Simulation summary

Calculations on an yttrium vacancy in orthorhombic Y₄GeO₈ (Pnma) (Wyckoff position 4c at (0.22, 0.25, 0.03)) with HSE yield a transition level above valence band (+1/0) of 0.76 eV and a transition level below conduction band (+1/0) of 4.25 eV.
Calculations on a hydrogen interstitial defect in monoclinic Sr₂SmSbO₆ (P2₁/c) with HSE (remark: 4f levels left out) yield a transition level above valence band (+1/-1) of 4.24 eV and a transition level below conduction band (+1/-1) of 1.39 eV.
Calculations on fluorine at the oxygen position in wolframite-type InVO₄ (4g site at (0.29, 0.4, 0.04)) with HSE (remark: further charges may be stable) yield a transition level above valence band (+1/0) of 2.10 eV and a transition level below conduction band (+1/0) of 0.94 eV.
With r2SCAN+rVV10 with HSE06 band edges, we obtain for N on Se's site in Ba2BiInSe5 (Cmc21) (site 4a at 0 0.04 0.63) (remark: further charges may be stable) a transition level above valence band (0/-1) of 0.32 eV and a transition level below conduction band (0/-1) of 1.46 eV.
Calculations on a lanthanum-on-calcium antisite in monoclinic CaLaAgTe₃ (P2₁/m) with HSE yield a transition level above valence band (+1/0) of 1.23 eV and a transition level below conduction band (+1/0) of 0.03 eV.
Calculations on a germanium-on-calcium antisite in triclinic Ca₅Ge₃O₁₁ (P-1) (Wyckoff position 2i (0.29, 0.7, 0.0)) with r2SCAN with HSE06 band edges (remark: further charges may be stable) yield a transition level above valence band (+2/0) of 2.93 eV and a transition level below conduction band (+2/0) of 2.26 eV.
With HSE, we obtain for a hydrogen interstitial defect in orthorhombic TiSn₃O₈ (Immm) (remark: further charges may be stable) a transition level above valence band (+1/0) of 3.18 eV and a transition level below conduction band (+1/0) of 0.60 eV.
With DD-RSH-CAM, we obtain for interstitial H in CsAs2Se3 (Pnma) a transition level above valence band (+1/-1) of 1.23 eV and a transition level below conduction band (+1/-1) of 1.12 eV.
Calculations on fluorine at the oxygen position in orthorhombic LaGaOS₂ (Pbcm) with r2SCAN with HSE06 band edges yield a transition level above valence band (+1/-1) of 2.33 eV and a transition level below conduction band (+1/-1) of 0.71 eV.
With r²SCAN, we obtain for the sulfur–lutetium complex (S_O–Lu_Hf) in monoclinic HfO₂ (remark: a level of Lu_Hf–S_O may be missing) a transition level above valence band (+3/+1) of 0.93 eV and a transition level above valence band (+1/-1) of 1.51 eV.
Calculations on a magnesium-on-lanthanum antisite in rhombohedral La₂MgNiO₆ (R-3) with r2SCAN with HSE06 band edges yield a transition level above valence band (+1/-1) of 0.63 eV and a transition level below conduction band (+1/-1) of 2.05 eV.
Calculations on silicon at the aluminum position in tetragonal ordered AlAs₀.₅P₀.₅ (P-4m2) with HSE yield a transition level above valence band (+1/0) of 1.88 eV and a transition level below conduction band (+1/0) of 0.04 eV.
Calculations on the tungsten–carbon complex (W_In–C_O) in c-In₂O₃ with r²SCAN (remark: C_O–W_In(+5) has rearranged away from the named sites; the host may rearrange around C_O–W_In(+5); C_O–W_In(+5) may not be converged; a level of C_O–W_In may be missing) yield a transition level above valence band (+5/+3) of 0.42 eV.
With HSE, we obtain for fluorine at the sulfur position in orthorhombic HfSnS₃ (Pnma) (Wyckoff position 4c at (0.17, 0.25, 0.49)) a transition level above valence band (+1/0) of 1.65 eV and a transition level below conduction band (+1/0) of 0.02 eV.
With r2SCAN+rVV10 with HSE06 band edges, we obtain for oxygen at the phosphorus position in orthorhombic Sr₃AlP₃ (Cmce) (Wyckoff position 8f (0, 0.21, 0.4)) (remark: further charges may be stable) a transition level above valence band (+1/-1) of 1.73 eV and a transition level below conduction band (+1/-1) of 0.07 eV.
Calculations on phosphorus at the silicon position in hafnon (HfSiO₄) with r²SCAN (remark: some electrons of P_Si(-3) may be the host's own) yield a transition level above valence band (-1/-3) of 5.61 eV.
With DD-RSH-CAM, we obtain for the tin self-interstitial in cubic Lu₂Sn₂O₇ (Fd-3m) (remark: further charges may be stable) a transition level above valence band (+4/+2) of 3.31 eV, a transition level below conduction band (+4/+2) of 2.32 eV, a transition level above valence band (+2/+1) of 4.71 eV, a transition level below conduction band (+2/+1) of 0.92 eV, a transition level above valence band (+1/0) of 5.11 eV and a transition level below conduction band (+1/0) of 0.52 eV.
With DD-RSH-CAM, we obtain for silicon at the gallium position in defect chalcopyrite ZnGa₂Se₄ (Wyckoff position 2c at (0, 0.5, 0.25)) (remark: further charges may be stable) a transition level above valence band (+1/-1) of 2.85 eV and a transition level below conduction band (+1/-1) of 0.13 eV.
Calculations on a hydrogen interstitial defect in cubic LiSr₂(CN₂)Br₃ (Fd-3m) with r2SCAN with HSE06 band edges yield a transition level above valence band (+1/-1) of 3.17 eV and a transition level below conduction band (+1/-1) of 2.05 eV.
Calculations on an indium-on-silver antisite in 3R-AgInO₂ with HSE (remark: further charges may be stable) yield a transition level above valence band (+2/+1) of 0.50 eV, a transition level below conduction band (+2/+1) of 1.11 eV, a transition level above valence band (+1/0) of 1.12 eV and a transition level below conduction band (+1/0) of 0.50 eV.
With r2SCAN with HSE06 band edges, we obtain for O vacancy in Y4Ga2O9 (P21/c) (site 4e at 0.32 0.73 0.39) (remark: further charges may be stable) a transition level above valence band (+2/0) of 2.90 eV and a transition level below conduction band (+2/0) of 2.44 eV.
Calculations on the hydrogen–silicon complex (Hᵢ–Si_Ga) in beta-Ga₂O₃ with HSE yield a transition level above valence band (+2/0) of 3.99 eV and a transition level below conduction band (+2/0) of 0.19 eV.
With DD-RSH-CAM, we obtain for magnesium at the scandium position in cubic Sc₄C₃ (I-43d) a transition level above valence band (0/-1) of 0.00 eV and a transition level below conduction band (0/-1) of 0.86 eV.
Calculations on the oxygen self-interstitial in trigonal SrAs₂O₆ (P-31m) with HSE yield a transition level above valence band (+2/+1) of 0.94 eV, a transition level below conduction band (+2/+1) of 4.65 eV, a transition level above valence band (+1/0) of 1.82 eV, a transition level below conduction band (+1/0) of 3.77 eV, a transition level above valence band (0/-2) of 4.50 eV and a transition level below conduction band (0/-2) of 1.09 eV.
Calculations on the fluorine–carbon complex (Fᵢ–Cᵢ) in 4H-SiC with r²SCAN (remark: the host may rearrange around C_i–F_i(+1); the host may rearrange around C_i–F_i(0)) yield a transition level above valence band (+1/0) of 1.34 eV.
With HSE, we obtain for Te on Zn's site in ZnAl2Te4 (I-4) (remark: further charges may be stable) a transition level above valence band (+2/+1) of 0.15 eV, a transition level below conduction band (+2/+1) of 2.29 eV, a transition level above valence band (+1/0) of 0.54 eV, a transition level below conduction band (+1/0) of 1.90 eV, a transition level above valence band (0/-2) of 1.54 eV and a transition level below conduction band (0/-2) of 0.90 eV.
Calculations on N on O's site in La2Cu2O2TeS (P4mm) with HSE yield a transition level above valence band (0/-1) of 0.03 eV and a transition level below conduction band (0/-1) of 2.27 eV.
With r2SCAN with HSE06 band edges, we obtain for Co on Al's site in zinc-blende AlP (F-43m) a transition level above valence band (+1/0) of 0.42 eV, a transition level below conduction band (+1/0) of 1.87 eV, a transition level above valence band (0/-1) of 0.88 eV and a transition level below conduction band (0/-1) of 1.41 eV.
With HSE, we obtain for a hydrogen interstitial defect in monoclinic YMo₂SbO₉ (C2/c) a transition level above valence band (+1/0) of 2.73 eV, a transition level below conduction band (+1/0) of 1.50 eV, a transition level above valence band (0/-1) of 3.52 eV and a transition level below conduction band (0/-1) of 0.70 eV.
With HSE, we obtain for an oxygen vacancy in monoclinic ordered Ba₀.₅Ca₀.₅CO₃ (P2₁/m) (Wyck. 4f, x/a = 0.35, y/b = 0.54, z/c = 0.11) (remark: further charges may be stable) a transition level above valence band (+2/0) of 2.50 eV, a transition level below conduction band (+2/0) of 4.22 eV, a transition level above valence band (0/-1) of 5.62 eV, a transition level below conduction band (0/-1) of 1.11 eV, a transition level above valence band (-1/-2) of 6.33 eV and a transition level below conduction band (-1/-2) of 0.39 eV.
With r2SCAN with HSE06 band edges, we obtain for a molybdenum-on-magnesium antisite in majindeite (Mg₂Mo₃O₈) (Wyckoff position 2b at (1/3, 2/3, 0.44)) (remark: further charges may be stable) a transition level above valence band (+3/+2) of 0.42 eV, a transition level below conduction band (+3/+2) of 2.56 eV, a transition level above valence band (+2/+1) of 0.97 eV, a transition level below conduction band (+2/+1) of 2.01 eV, a transition level above valence band (+1/0) of 2.32 eV and a transition level below conduction band (+1/0) of 0.66 eV.
Calculations on lithium at the zinc position in monoclinic Zn₃SeS₂ (Cc) (4a position with (x, y, z) = (0.02, 0.24, 0.5)) with HSE yield a transition level above valence band (0/-1) of 0.10 eV and a transition level below conduction band (0/-1) of 2.89 eV.